Calculated properties

When w-AlN:Sc with Sc at 27.1% of cation sites ((0001) film, equibiaxial strain -1%, one SQS realization, cell contents Al₃₅Sc₁₃N₄₈) is calculated with r²SCAN+rVV10 (remark: not checked against measurements), the ε⊥(0) relative to c at fixed strain is 9.02 and the static dielectric constant along c at fixed strain is 11.49.
We ran DFT-PBEsol on non-polar orthorhombic (Pbcn) HfO2 with Sc on 12.5% of the cation sites and Ta on 12.5% of the cation sites (stress-free, one quasi-random Hf24Sc4Ta4O64 cell) (remark: not checked against measurements) and found that its relative energy (polar Pca2_1 phase = 0) is 35.5 meV per formula unit.
We ran r²SCAN+rVV10 on initially clean amorphous InGaZnO₄ with 7.7 O atoms per nm² each replaced by 2 Cl (surface area of 1.16 nm² per cell) (remark: a rebuilt layer, which a real surface needn't reach; one patch of a glass that a learned potential made) and found that its vacuum-level shift ΔE_vac from the unmodified surface, with the slab-interior potential as reference is 1.46 eV.
We ran r²SCAN+rVV10//rev-vdW-DF2 on solid Nb(dmamp)2(NtBu)Cl (molecular crystal, space group P21/c, 4 formula units per primitive cell, hypothetical packing copied from the Ta analogue) (remark: the same calculation in rev-vdW-DF2 missed its lab check on differences between like compounds) and found that its static sublimation energy without vibrational contributions is 128.2 kJ/mol and its estimated sublimation enthalpy ΔH_sub at 298 K (static ΔE_sub − 2RT) is 123.2 kJ/mol.
We ran DFT-PBEsol on the band of the twist of CH2 bonded to two C (one mode per cell) at the reacting site after the step O-H* + Si(nPr)Cl3 → O-Si(nPr)Cl2* + HCl on OH-terminated α-cristobalite SiO₂(101) with 4.9 single Si-OH groups per nm² (in-plane cell area of 1.6 nm²) (remark: not checked against measurements; the product may have lower forms) and found that its per-cell infrared absorption intensity for light polarized normal to the surface is 0.0 km/mol.
We ran PBE0-D3(BJ)//ωB97X-D3(BJ) on the gas-phase dissociative electron attachment e⁻ + Ge(OH)(OtBu) → Ge(OtBu)⁻ + OH (remark: not checked against measurements) and found that its thermochemical threshold Eth(0 K) is 3.65 eV.
When an O atom (bonded to 2 Ga and 1 Zn at 1.86 to 1.99 Å) in amorphous gallium-zinc oxide (1:1 Ga:Zn) (quenched structure 2, no defects) is calculated with HSE06 on r²SCAN geometries (remark: such values missed their lab check; a learned potential made the glass), the NQCC C_Q for ¹⁷O is 5.07 MHz.
We ran HSE06 ΔSCF on r²SCAN geometries on F on O's site next to Ga on Hf's site in HfZrO4 in Pc (polar orthorhombic phase, Hf and Zr in alternate (001) planes, charge 0, on the O site with 2 Hf at 2.04 to 2.13 Å and 1 Zr at 2.17 Å, atom: Ga with 6 O at 1.91 to 2.44 Å and 1 F at 2.42 Å, part of the defect) (remark: such values missed their lab check, which had only other elements) and found that its Ga 2p core-level shift with respect to Ga_Hf in the -1 charge state is 0.31 eV.
When SiH₂Cl₂ on hydroxyl-covered wurtzite ZnO(0001), bridging OH density 5.6 nm⁻² (molecular adsorbate, areal density 0.92 nm⁻²) is calculated with rev-vdW-DF2//r²SCAN+rVV10 (remark: not checked against measurements; the slab has an unscreened polarization field; at best metastable, as a reacted form is lower in r2SCAN+rVV10; a bond of the surface opens), the E_ads (negative for stable adsorption) is -1.51 eV.
When Ga on Si's site in α-Si3N4 in P31c (on the 6c site with 4 N neighbours at a mean 1.73 Å) is calculated with DD-RSH-CAM (remark: a lower state may be missing; this method missed its lab check on levels), the zero-phonon line energy E_ZPL for capture of an electron by the defect with charge 0 is 5.80 eV, the relaxation energy for electron capture in charge state 0 is 0.97 eV, the average phonon energy ⟨ħω⟩ for electron trapping at a defect of charge 0 is 86 meV, the lower-bound Huang-Rhys factor for capture of an electron by the defect with charge 0 is 11.2, the classical nonradiative multiphonon (NMP) barrier for electron capture in charge state 0 is 6.07 eV and the Eem (radiative e⁻ capture, initial charge 0) is 4.84 eV.
We ran DFT-HSE06 on the point defect Irᵢ in 4H-SiC (spin-polarized, total moment 0 μB at charge state +1 and 1 μB at charge state 0) (remark: such values missed their lab check) and found that its emission bandwidth at 0 K for electron capture by a center of charge +1 is 0.29 eV and its emission linewidth at 0 K for hole capture by the 0 charge state is 0.34 eV.
When one He atom in Si₂₈B₆P₄O₇₅ model of BPSG with three B and two P for every 14 Si (most favorable site in one cell, center to nearest glass atom 3.08 Å before insertion, shortest contact after insertion 3.08 Å for He–O) is calculated with PBE0-D3(BJ) on r²SCAN+rVV10 geometries (remark: not checked against measurements; the glass is a bond-switching model), the ΔE_sol (free gas → dissolved state, negative if exothermic) is -0.06 eV.
We ran DFT-r2SCAN on an In atom (neighbours O at 2.03, 2.12, 2.13, 2.23 and 2.29 Å; nearest metal Ga at 3.09 Å; 2.73 Å from the defect) at interstitial H (charge +1; as a hydroxyl; nearest metals Ga at 2.4 Å, In at 2.7 Å, In at 2.8 Å, Ga at 3.1 Å and Ga at 3.3 Å) in amorphous indium-gallium oxide (1:1 In:Ga) (remark: such values missed their lab check, which had only other elements; a learned potential made the glass) and found that its ¹¹⁵In quadrupolar coupling constant C_Q is -154 MHz and its EFG asymmetry parameter η is 0.61.
We ran ωB97M-V//ωB97X-D3(BJ) on the gas-phase protolysis Si(CH3)3(N(CH3)2) + N2H4 → Si(CH3)2(N(CH3)2)(NHNH2) + CH4 and found that its ratio of the Eckart tunneling-corrected to the uncorrected rate constant for the highest TS at 100 °C is 2.2, its ratio of the Eckart tunneling-corrected to the uncorrected rate constant for the highest TS at 200 °C is 1.6, its ratio of the Eckart tunneling-corrected to the uncorrected rate constant for the highest TS at 300 °C is 1.4 and its ratio of the Eckart tunneling-corrected to the uncorrected rate constant for the highest TS at 400 °C is 1.2.
When the reaction O-H* + Hf(NMe2)4 → O-Hf(NMe2)3* + HNMe2 (first ligand exchange) on hydroxylated monoclinic HfO2(001), with 7.6 bridging OH per nm² (1.06 nm² cell) is calculated with RPBE//r²SCAN+rVV10 (remark: not checked against measurements), the pre-reaction adsorption energy, negative when bound is 1.60 eV, the reaction energy ΔE, separated reactants → separated products is 0.05 eV, the E_rxn at the most stable site found (separated products vs. separated reactants) is -0.45 eV, the reaction energy from separated reactants to adsorbed products, before desorption is 0.96 eV and the desorption energy of the gas-phase product is -0.92 eV.
When the Hf vacancy on Al-terminated D022 Al3Hf(112) (top atoms shifted to the lowest form found in the cut's own cell) is calculated with DFT-PBEsol (remark: not checked against measurements), the effective formation energy with chemical potentials set by the stoichiometric bulk crystal at 300 °C is 0.05 eV.
We ran non-spin-polarized r²SCAN+rVV10//rev-vdW-DF2 in VASP on ring-opening reaction of cyclo[C(O)CCHCHCH]* to adsorbed CHCHCHCCO over Cu(111) (remark: the same calculation in rev-vdW-DF2 missed its lab check; these minima needn't be the lowest) and found that its forward barrier height from the neighbouring reactant-side minimum to the transition state is 1.469 eV and its barrier of the reverse reaction from the nearest minimum on the product side of the transition state is 0.671 eV.
When the point defect Moᵢ in MoSi₂ in I4/mmm is calculated with RPBE + dilute-defect thermodynamics (remark: not checked against measurements; a host atom left its site as it relaxed; may not be converged with the cell's size), the effective energy of formation of the defect at low temperature, stoichiometric crystal is 8.31 eV.
When self-trapped holes (a peroxide at charge +2) in amorphous In-Ga oxide (In:Ga = 1:2) (on atoms within a few Å of an O site at the top of the valence band, originally bonded to Ga at 1.81 Å, Ga at 1.86 Å) is calculated with DFT-HSE06 (remark: a learned potential made the glass; not checked against measurements, and a related check on crystals missed; one site in one model), the (0/2+) charge transition level below the CBM is 1.85 eV and the (0/2+) charge transition level above the VBM is 0.96 eV.
We ran DD-RSH-CAM on the point defect Cuᵢ in rutile (TiO₂) (remark: a lower state may be missing; less sure for a partly filled d or f shell; this method missed its lab check) and found that its (2+/3+) charge transition level above the VBM is 0.97 eV, its (2+/3+) charge transition level below the CBM is 3.10 eV, its (0/2+) charge transition level above the VBM is 3.67 eV and its (0/2+) charge transition level below the CBM is 0.41 eV.
When the (Ga_{Si}–Sn_{Si}) defect complex in Si (charge 0, spin 1/2, about C3v symmetry, nucleus: Si with 3 Si at 2.34 to 2.36 Å and 1 Ga at 2.36 Å, 3.94 Å from the atom with the most spin, mean of 3 alike) is calculated with PBEsol on HSE06 geometries (remark: probably depends on the cell's size), the Voronoi spin population of the atom is 0.020 electrons.
When a V_O defect in the vicinity of the interface between HfO₂/SiO₂ and Si₀.₇₅Ge₀.₂₅(001) coherently strained to Si (0.3 Å into the Si0.75Ge0.25 from interface 1, the upper (001) face of Si0.75Ge0.25 against SiO2, total charge 0, reaction: Si-Si + NH3 → Si-NH2 + H-Si) is calculated with HISS (remark: one path at one site in one model; not checked against measurements), the forward activation energy is 4.03 eV, the backward barrier is 1.55 eV and the reaction energy is 2.48 eV.
When CH₃CH₂CH₂ adsorbed on RhSi(011) (MnP type, b < a < c setting) with Si termination is calculated with r²SCAN+rVV10//rev-vdW-DF2 (remark: the same calculation in rev-vdW-DF2 missed its lab check), the formation energy (reference species: CH₄(g), H₂(g)) is 1.06 eV.
When the gas-phase reaction MoOF4 + Si(NH2)(OSiH3)3 → MoO(NHSi(OSiH3)3)F3 + HF (second reactant: a molecular model of an amino group on oxide; surface modeled: silicon oxynitride) is calculated with transition-state theory with Eckart tunneling on PBE0-D3(BJ)//ωB97X-D3(BJ) (remark: not checked against measurements), the log10 of the high-pressure-limit rate constant (cm³ molecule⁻¹ s⁻¹) at 100 °C is -18.6, the log10 of the high-pressure-limit rate constant (cm³ molecule⁻¹ s⁻¹) at 200 °C is -18.1, the log10 of the high-pressure-limit rate constant (cm³ molecule⁻¹ s⁻¹) at 300 °C is -17.7 and the log10 of the high-pressure-limit rate constant (cm³ molecule⁻¹ s⁻¹) at 400 °C is -17.4.
When gaseous Ru(MeCp)(NH2)⁻ (doublet, anion of: amido(methylcyclopentadienyl)ruthenium) is calculated with ωB97M-V//ωB97X-D3(BJ), the relative electronic energy of the quartet state (doublet = 0) is 0.51 eV.
When the gas-phase reaction AlMe2(OtBu) → AlMe(OtBu) + Me is calculated with ωB97M(2)//PBE0-D3(BJ) (remark: not checked against measurements), the bond dissociation energy at 298 K (as an enthalpy) is 350.7 kJ/mol.
When Y-doped layered hexagonal Al₀.₆₇Sc₀.₃₃N (8.33% of cation sites, layers held flat) (stress-free, Al₂₈Sc₁₆Y₄N₄₈ SQS supercell, one configuration) is calculated with DFT (LDA) (remark: not checked against measurements), the unit-cell parameter a is 3.463 Å and the cell parameter c is 4.320 Å.
When the addition channel of the gas-phase MoOCl₃ + CH₃OH reaction leading to Mo(CH₃O)(OH)Cl₃ is calculated with PW6B95-D3(BJ)//ωB97X-D3(BJ) (remark: not checked against measurements), the enthalpy of activation at 298 K (doublet pathway, from separated reactants) is 62.6 kJ/mol.
We ran transition-state theory on rev-vdW-DF2//r²SCAN+rVV10 on acetone adsorbed on Mo(110) (clean surface) (A = 1.12 nm² per cell) (remark: this method missed its lab check on desorption; the adsorbed molecule has a nearly broken bond) and found that its Arrhenius desorption activation energy of the intact molecule at 250 °C is 1.87 eV, its common logarithm of k_des in s⁻¹ for the molecularly adsorbed species leaving intact at 150 °C is -3.7, its common logarithm of k_des in s⁻¹ for the molecularly adsorbed species leaving intact at 250 °C is 0.6, its common logarithm of k_des in s⁻¹ for the molecularly adsorbed species leaving intact at 350 °C is 3.5 and its common logarithm of k_des in s⁻¹ for the molecularly adsorbed species leaving intact at 450 °C is 5.6.
We ran r²SCAN+rVV10 on Ag_Sn in free-standing monolayer SnO (remark: such values missed their lab check) and found that its (2-/-) charge transition level above the VBM is 3.72 eV, its (2-/-) charge transition level below the CBM is -0.30 eV and its absolute (-1/-2) transition level (vacuum level = 0) is -2.13 eV.
We ran rev-vdW-DF2 on cyclo[CH2CH2CH2CH2CH2CH2CH2CH2] adsorbed on Al-terminated θ-CuAl2(001) (remark: this method missed its lab check) and found that its adsorption energy (negative values indicate binding) is -0.55 eV and its formation energy (reference species: CH₄(g), H₂(g)) is 4.92 eV.
We ran PBE0-D3(BJ)/SMD//B3LYP-D4 with no outer waters on the aqueous equilibrium [GeF3]⁻ + F⁻ ⇌ [GeF4]²⁻ (remark: the same calculation in ωB97M-V/SMD missed its lab check; the method's mean absolute error on like measurements is 8.8 log units) and found that its binding constant expressed as log10 K at 25 °C is -3.1.